DFT results

Q: What does r²SCAN ΔSCF on r²SCAN+rVV10 geometries give for a Cl atom (bonded to W; one of 2 alike) of intact adsorbed WOCl4 on Ru(0001)-p(2×2)-O (θ = 1/4, hcp sites) (surface coverage 0.99 nm⁻²) (remark: not checked against measurements; at best metastable, as a reacted form is lower)?
A: The BE(Cl 2p3/2) + Φ(adsorbate-free surface) − BE(Cl 2p3/2, Cl bonded to W in WOCl₄ gas) is -2.87 eV, the Cl 2p3/2 BE shift, initial-state part (adsorbate-free surface WF added, reference: Cl bonded to W in gas-phase WOCl₄) is -0.89 eV and the Cl 2p3/2 BE shift due to final-state effects, referenced to Cl bound to W in WOCl₄ vapor (WF of the adsorbate-free surface added to the BE) is -1.98 eV.

Task: estimate the HSE06 ΔSCF on r²SCAN+rVV10 geometries result for a Cl atom (bonded to 2 Hf of the surface) of reacted PCl3 (split into Cl2P (on Hf and O) and Cl (on Hf)) on clean (1̄11) face of HfO₂ in the monoclinic phase (surface coverage 0.76 nm⁻²) (remark: not checked against measurements; other products may be lower).
Answer: E_B(Cl 2p3/2) − E_B(Cl 2p3/2, Cl bonded to P in PCl₃ gas) -2.89 eV

Q: What does r²SCAN ΔSCF on r²SCAN+rVV10 geometries give for a Cl atom (bonded to 3 Ir of the surface) of the adsorbed product of the step WCl5 → WCl4* + Cl* on bare Ir(111) (coverage 0.98 per nm²) (remark: not checked against measurements; the product may have lower forms)?
A: The BE(Cl 2p3/2) + Φ(adsorbate-free surface) − BE(Cl 2p3/2, Cl bonded to H in HCl gas) is -3.20 eV, the Cl 2p3/2 BE shift, initial-state part (adsorbate-free surface WF added, reference: Cl bonded to H in gas-phase HCl) is 1.64 eV and the Cl 2p3/2 BE shift due to final-state effects, referenced to Cl bound to H in HCl vapor (WF of the adsorbate-free surface added to the BE) is -4.84 eV.

Task: estimate the PBEsol ΔSCF on r²SCAN+rVV10 geometries result for a Cl atom (bonded to Si; Cl-Si 2.20 Å) of intact adsorbed Si2Cl6 on pristine β-Si₃N₄(0001) (surface coverage 0.67 nm⁻²) (remark: not checked against measurements; the surface is metastable, as it has a lower form; partly dissociated, with a bond stretched by over 18%; at best metastable, as a reacted form is lower).
Answer: E_B(Cl 2p3/2) − E_B(Cl 2p3/2, Cl bonded to Si in Si₂Cl₆ gas) -2.71 eV

Task: estimate the r²SCAN ΔSCF on r²SCAN+rVV10 geometries result for a Cl atom (in Cl3W; bonded to W, and to 2 Rh of the surface) of the adsorbed product of the step WCl4* → WCl3* + Cl* (earlier: WCl5 dissociates at its bond to Cl) on bare Rh(111) (coverage 1.01 per nm²) (remark: not checked against measurements; the product may have lower forms).
Answer: BE(Cl 2p3/2) + Φ(adsorbate-free surface) − BE(Cl 2p3/2, Cl bonded to H in HCl gas) -3.41 eV, Cl 2p3/2 BE shift, initial-state part (adsorbate-free surface WF added, reference: Cl bonded to H in gas-phase HCl) 1.21 eV and Cl 2p3/2 BE shift due to final-state effects, referenced to Cl bound to H in HCl vapor (WF of the adsorbate-free surface added to the BE) -4.62 eV

Task: estimate the PBEsol ΔSCF on r²SCAN+rVV10 geometries result for a Cl atom (bonded to 3 Pt of the surface; one of 2 alike) of the adsorbed product of the step SiH2Cl* → SiH2* + Cl* (earlier: SiH2Cl2 dissociates at its bond to Cl) on clean Pt(111) (surface coverage 0.94 nm⁻²) (remark: not checked against measurements; the program warned about the relaxation's electronic state; the product may have lower forms).
Answer: BE(Cl 2p3/2) + Φ(adsorbate-free surface) − BE(Cl 2p3/2, Cl bonded to Si in SiH₂Cl₂ gas) -2.22 eV

Q: What does PBEsol ΔSCF on r²SCAN+rVV10 geometries give for a Cl atom (bonded to In; accepting 2 H bonds from O) of intact adsorbed InMe2Cl on (101)-oriented α-cristobalite SiO₂ with a single-silanol surface concentration of 4.9 × 10¹⁴ cm⁻² (surface coverage 0.61 nm⁻²) (remark: not checked against measurements)?
A: The core-level Cl 2p3/2 binding-energy shift (relative to Cl bonded to In in gaseous InMe2Cl) is -0.21 eV.

Task: estimate the r²SCAN ΔSCF on r²SCAN+rVV10 geometries result for a Cl atom (bonded to W, and to 3 Mo of the surface; one of 2 alike) of intact adsorbed WOCl4 on clean Mo(110) (surface coverage 0.89 nm⁻²) (remark: not checked against measurements; partly dissociated, with a bond stretched by over 18%; at best metastable, as a reacted form is lower).
Answer: BE(Cl 2p3/2) + Φ(adsorbate-free surface) − BE(Cl 2p3/2, Cl bonded to W in WOCl₄ gas) -1.91 eV, Cl 2p3/2 BE shift, initial-state part (adsorbate-free surface WF added, reference: Cl bonded to W in gas-phase WOCl₄) 0.84 eV and Cl 2p3/2 BE shift due to final-state effects, referenced to Cl bound to W in WOCl₄ vapor (WF of the adsorbate-free surface added to the BE) -2.75 eV

Q: What does HSE06 ΔSCF on r²SCAN+rVV10 geometries give for a Cl atom (in Cl3Ge; bonded to Ge) of reacted GeCl4 (split into Cl3Ge (on O and Zr) and Cl (on Zr)) on bare monoclinic ZrO2(-111) (coverage 0.75 per nm²) (remark: not checked against measurements; other products may be lower)?
A: The E_B(Cl 2p3/2) − E_B(Cl 2p3/2, Cl bonded to Ge in GeCl₄ gas) is -0.97 eV.

Q: What does r²SCAN ΔSCF on r²SCAN+rVV10 geometries give for a Cl atom (in Cl2Si; bonded to Si; one of 2 alike) of reacted SiCl2 (turned into Cl3Si (with Cl from the slab, on Si)) on Si(100)-(2×1), with one Cl on each dimer atom (coverage 0.85 per nm²) (remark: not checked against measurements; other products may be lower)?
A: The E_B(Cl 2p3/2) − E_B(Cl 2p3/2, Cl bonded to Si in SiCl₂ gas) is -1.08 eV, the initial-state contribution to the chlorine 2p3/2 chemical shift from chlorine bonded to silicon in SiCl₂ vapour is 0.44 eV and the final-state relaxation contribution to the Cl 2p3/2 chemical shift from chlorine bonded to silicon in the free SiCl₂ molecule is -1.52 eV.

Q: What does PBEsol ΔSCF on r²SCAN+rVV10 geometries give for a Cl atom (bonded to Ge of the surface; one of 2 alike) of reacted GeCl4 (split into Cl2Ge (on Ge) and 2 × Cl (on Ge)) on bare Ge(100), with buckled dimers (p(2×2)) (coverage 0.78 per nm²) (remark: not checked against measurements; other products may be lower)?
A: The E_B(Cl 2p3/2) − E_B(Cl 2p3/2, Cl bonded to Ge in GeCl₄ gas) is -3.64 eV.